Calculated properties

With DFT (r2SCAN), we obtain for orthorhombic TiPtSi2 (Pmn2_1) a DOS within ~0.4 eV of EF of 0.430 states/eV per atom.

With DFT (r2SCAN), we obtain for Fe substituting for Co (site 1 of 2) in Co3NiSi8 (P4/mmm) (1 in 12) a DOS within ~0.4 eV of EF of 0.293 states/eV per atom.

With vdW-DF3-opt1, we obtain for substitutional arsenic on the germanium site in trigonal Sc10Ge3Te3 (P31m) (1 out of 9) a DOS within ~0.4 eV of EF of 0.829 states/eV per atom.

With DFT-PBEsol, we obtain for a neutral Pt vacancy (site 1 of 4) in TiPt9Pd2 (P4/mmm) (24-atom cell) a DOS within ~0.4 eV of EF of 1.096 states/eV per atom.

With DFT-PBEsol, we obtain for substitutional platinum on the palladium site (next to 8 Zr) in tetragonal ordered Hf0.5Zr1.5Pd (P4mm) (1 out of 8) a DOS within ~0.4 eV of EF of 0.682 states/eV per atom.

With DFT-PBEsol, we obtain for hexagonal ScAg3Zn2 (P6_3/mmc) a DOS within ~0.4 eV of EF of 0.496 states/eV per atom.

With DFT-PBEsol, we obtain for neutral antisite calcium on the indium sublattice in orthorhombic Ca5InGa2 (Fmmm) (32-atom supercell) a DOS within ~0.4 eV of EF of 0.873 states/eV per atom.

With SOGGA11, we obtain for a neutral oxygen interstitial in cubic LaCu7O12 (Im-3) (40-atom supercell) a DOS within ~0.4 eV of EF of 0.459 states/eV per atom.

With HISS, we obtain for triclinic Y6As2SbBi3 (P-1) a DOS within ~0.4 eV of EF of 0.088 states/eV per atom.

With DFT-PBEsol, we obtain for a neutral cobalt vacancy defect (site 1 of 5) in orthorhombic LaZrCo10 (Pmmm) (24-atom supercell) a DOS within ~0.4 eV of EF of 1.358 states/eV per atom, a spin polarization near the Fermi level of -61.48 %, a total magnetic moment per cell of 24.81 Bohr magnetons and a max. atomic spin moment ms of 1.516 Bohr magnetons.

Calculations on a neutral copper vacancy defect in L13 Pt3Cu (32-atom supercell) with r2SCAN+D3(BJ)-ATM yield a DOS within ~0.4 eV of EF of 0.907 states/eV per atom.

Calculations on a neutral Si vacancy (site 2 of 2) in Zr2NiSi3 (Fmmm) (24-atom cell) with DFT (r2SCAN) yield a DOS within ~0.4 eV of EF of 0.423 states/eV per atom.

With rev-vdW-DF2, we obtain for trigonal TaWS2Se2 (P3m1) a DOS within ~0.4 eV of EF of 0.372 states/eV per atom.

Calculations on substitutional magnesium on the copper site in theta-Al2Cu (I4/mcm) (x_Mg = 12.5%) with DFT-PBEsol (remark: doubtful: the k-mesh, or the interpolation on it, may be too coarse) yield a DOS within ~0.4 eV of EF of 0.334 states/eV per atom.

With DFT (r2SCAN), we obtain for a neutral Ca vacancy (site 3 of 3) in Ca5In (P4/mmm) (24-atom cell) a DOS within ~0.4 eV of EF of 0.913 states/eV per atom.

With HSE12, we obtain for orthorhombic Ti4CoIr3 (Cmmm) a DOS within ~0.4 eV of EF of 0.494 states/eV per atom, a spin polarization near the Fermi level of 11.24 % and a max. atomic spin moment ms of 1.954 Bohr magnetons.

With AM05, we obtain for substitutional calcium on the magnesium site in cubic MgIn7 (Fm-3m) (1 out of 4) (remark: doubtful) a DOS within ~0.4 eV of EF of 0.522 states/eV per atom.

Calculations on substitutional bismuth on the antimony site in trigonal InAlPSb (P3m1) (x_Bi = 25%) with MS-B86bl yield a DOS within ~0.4 eV of EF of 0.106 states/eV per atom.

Calculations on a neutral zinc vacancy defect (5-fold site) in tetragonal Sr2PtZn3Ge4 (P-4m2) (30-atom supercell) with DFT (r2SCAN) yield a DOS within ~0.4 eV of EF of 0.364 states/eV per atom.

With r2SCAN+D3(BJ)-ATM, we obtain for substitutional antimony on the tin site (site 4 of 4) in hexagonal Au2InSn3 (P-6m2) (1 out of 18) a DOS within ~0.4 eV of EF of 0.416 states/eV per atom.

Calculations on a neutral Hf vacancy in MgHfNi4 (F-43m) (24-atom cell) with DFT-PBEsol yield a DOS within ~0.4 eV of EF of 0.891 states/eV per atom.

With DFT (r2SCAN), we obtain for a neutral nitrogen interstitial defect in orthorhombic TaNb2WP4 (Pmm2) (32-atom supercell) (remark: doubtful: the average over energy may be far from the value at the Fermi level itself, and can even change the other way) a DOS within ~0.4 eV of EF of 0.319 states/eV per atom.

Calculations on substitutional indium on the lead site (site 1 of 2) in rhombohedral Pb2ZrNbO6 (R3m) (1 out of 8) with hybrid DFT (HSE06) yield a DOS within ~0.4 eV of EF of 0.256 states/eV per atom.

Experimentally, MnTe2 (cubic, Pa-3) has an ordered moment of 5 μB (for Mn, 4.2 K). Calculations on MnTe2 (P-3m1) with hybrid DFT (HSE06) yield a DOS within ~0.4 eV of EF of 0.327 states/eV per atom, a spin polarization near the Fermi level of 66.50 % and a max. atomic spin moment ms of 4.074 Bohr magnetons.

With DFT-PBEsol, we obtain for substitutional manganese on the niobium site (site 1 of 3) in tetragonal Nb5Mo (P4/mmm) (1 out of 20) a DOS within ~0.4 eV of EF of 1.082 states/eV per atom.

Calculations on orthorhombic Ba2Au3SnSb4 (C222) with SOGGA11 yield a DOS within ~0.4 eV of EF of 0.329 states/eV per atom.

With rMS-RPBEl, we obtain for orthorhombic V2P (Pnma) a DOS within ~0.4 eV of EF of 0.751 states/eV per atom.

With hybrid DFT (HSE06), we obtain for substitutional germanium on the silicon site in trigonal Al5Si (P31m) (1 out of 12) a DOS within ~0.4 eV of EF of 0.381 states/eV per atom.

Calculations on a neutral platinum interstitial in tetragonal YPtAu2 (I-4m2) (36-atom supercell) with r2SCAN-L yield a DOS within ~0.4 eV of EF of 0.375 states/eV per atom.

With HISS, we obtain for monoclinic TiTa5 (P2_1/m) a DOS within ~0.4 eV of EF of 1.062 states/eV per atom.

With hybrid DFT (HSE06), we obtain for substitutional vanadium on the molybdenum site in trigonal Ta5Mo (P-3m1) (1 out of 6) a DOS within ~0.4 eV of EF of 0.908 states/eV per atom.

Calculations on tetragonal Ni4Cu (I4/mmm) with DFT (LDA) yield a DOS within ~0.4 eV of EF of 1.406 states/eV per atom, a spin polarization near the Fermi level of -53.43 % and a max. atomic spin moment ms of 0.596 Bohr magnetons.